Simulation summary

- monoclinic ZrO2 (P21/c), Nb on Zr's site next to interstitial O, charge -2, spin 1/2, about C1 symmetry, nucleus: Nb with 8 O at 2.04 to 2.39 Å, part of the defect and with the most spin: DD-PBE0 on HSE06 geometries (remark: not checked against measurements) nuclear quadrupole coupling constant for niobium-93 79.8 MHz